Calculated properties

Within DFT-PBEsol, the (010) surface of Nb2Ni2GeSi [Pmc21] (14.2 Å film) is found to have a surface energy of 2.59 J/m^2. A neutral V vacancy in VTe2H [R3m] (28-atom cell) was studied in DFT (LDA) (remark: doubtful), where its cell spin magnetic moment equals 0.003 μ_B and its largest on-site spin moment equals 0.000 μ_B. A substitutional zirconium impurity at the lanthanum site in LaO$_2$ [#71] (1 in 10) was studied in AM05 (remark: doubtful: it includes the strain energy of another functional's geometry), where its substitution energy E$_{sub}$ equals 1.13 eV. A (100)-oriented surface of Si$_2$CGe [#42] (3.5 Å film) was studied in TM, where its electron affinity χ equals 4.46 eV. CoRh$_2$Ru [#123] was studied in MACE-MPA-0 (machine-learned potential), where its bulk modulus B equals 275 GPa. A (101)-oriented surface of InZn$_2$Au$_2$ [#139] (10.7 Å film) was studied in hybrid DFT (HSE06), where its electronic DOS in a window of about ±0.2 eV centered on the Fermi energy equals 0.253 states/eV per atom. Au$_2$Sr$_2$Ba$_2$O [#139] was studied in MACE-MPA-0 (machine-learned potential), where its E$_f$ equals -1.09 eV/atom. TaSiP [P4/nmm] was studied in r2SCAN+SOC, where its E$_f$ equals -0.65 eV/atom. Within DFT (r2SCAN), LaY$_3$Sb$_3$Bi [#71] is found to have a mixing energy relative to La$_4$Sb$_3$Bi and Y$_4$Sb$_3$Bi in the I4/mmm structure of 22.45 meV/atom. Within M06-SX, a neutral vacant selenium site (site 3 of 4) in Cr$_5$KSe$_8$ [#12] (28-atom cell) is found to have a computed widest gap in the density of states around E$_F$ of 0.419 eV, a computed occupied-unoccupied gap of 0.237 eV, a cell spin magnetic moment of 32 μ_B and a largest on-site spin moment of 3.724 μ_B. Within r2SCAN+rVV10, a (110)-oriented surface of SnFeNbLi [#216] (6.5 Å film) is found to have a magnetic moment per atom of 0.17 μ_B/atom. A neutral vacant rhodium site (4-fold site) in Rh$_5$FeTi$_2$B$_2$ [#127] (40-atom cell) was studied in DFT (r2SCAN), where its largest on-site spin moment equals 3.422 μ_B. Hf$_2$ScN$_3$ [#164] was studied in rev-vdW-DF2, where its electronic DOS in a window of about ±0.2 eV centered on the Fermi energy equals 0.252 states/eV per atom. BiLaO$_4$ [#15] was studied in BLYP, where its computed band gap equals 1.26 eV. A (110)-oriented surface of MoYN$_3$ [#11] (8.9 Å film) was studied in DFT-PBEsol, where its IP equals 5.45 eV. Ca2MgPd2 [Immm] was studied in r2SCAN+rVV10 (remark: doubtful: it includes the strain energy of another functional's geometry), where its E$_f$ equals -0.64 eV/atom.